When Ga2Al7P3As6 (#8) (under uniaxial strain of -1.5% in the [100] direction) is calculated with GFN1-xTB (tight binding), the E(ε) − E(0) is 1.323 meV atom⁻¹ and the axial stress under uniaxial loading (tensile positive) is -1.296 GPa.

When zirconium orthogermanate (ZrGeO4) (#119) (+4.5% biaxial strain parallel to (110)) is calculated with LDA, the E(ε) − E(0) is 32.96 meV atom⁻¹ and the mean biaxial stress (tension positive) is 9.641 GPa.

We ran PBEsol on ordered Mg0.5Zn0.5O (#166) (-0.75% biaxial strain parallel to (0001)) and found that its E(ε) − E(0) is 1.191 meV atom⁻¹ and its mean biaxial stress (tension positive) is -2.676 GPa.

When Sr3Zr3In2N2 (P-4m2) (-1.2% biaxial strain in the (001) plane) is calculated with PET-OMat-S (machine-learned potential), the E(ε) − E(0) is 2.836 meV atom⁻¹ and the mean biaxial stress (tension positive) is -1.680 GPa.

When Pt5NiGe3Si (Amm2) (-3% uniaxial strain along [100], other dimensions held) is calculated with MACE-MPA-0 (machine-learned potential), the E(ε) − E(0) is 15.40 meV atom⁻¹ and the axial stress under uniaxial loading (tensile positive) is -11.10 GPa.

We ran PBE on ordered CuIn0.5Ga0.5Se2 (#121) (+2.25% strain along the [001] axis, no transverse cell relaxation) and found that its E(ε) − E(0) is 2.626 meV atom⁻¹ and its axial stress under uniaxial loading (tensile positive) is 1.666 GPa.

When zinc germanium dinitride (ZnGeN2) (#160) ([11-20], [1-100] shear strain component = +0.75%) is calculated with PBE, the E(ε) − E(0) is 0.151 meV atom⁻¹ and the shearing stress (τ) is 0.570 GPa.

We ran PET-OMat-S+D3(BJ) (machine-learned potential) on rhombohedral Al4C3 (R-3m) (+3% biaxial strain in the (0001) plane, other dimensions held) and found that its E(ε) − E(0) is 26.66 meV atom⁻¹ and its mean biaxial stress (tension positive) is 11.63 GPa.

When Ga2InAs3 (#119) (-0.8% biaxial strain parallel to (001)) is calculated with CHGNet 0.3.0 (machine-learned potential), the E(ε) − E(0) is 0.253 meV atom⁻¹ and the mean biaxial stress (tension positive) is -0.191 GPa.

We ran optB88-vdW on Te3MoO12 (#148) (+1% (0001) biaxial strain, out-of-plane dimension fixed) and found that its E(ε) − E(0) is 1.659 meV atom⁻¹ and its mean biaxial stress (tension positive) is 2.023 GPa.

When Al2LuYO6 (#164) (+1% biaxial strain parallel to (0001)) is calculated with MACE-MPA-0 (machine-learned potential), the E(ε) − E(0) is 1.508 meV atom⁻¹ and the mean biaxial stress (tension positive) is 2.038 GPa.

We ran PET-OMat-S (machine-learned potential) on IrCo (R-3m) (-0.8% uniaxial strain along [11-20]) (remark: not the ground state) and found that its E(ε) − E(0) is 1.011 meV atom⁻¹ and its axial stress under uniaxial loading (tensile positive) is -3.198 GPa.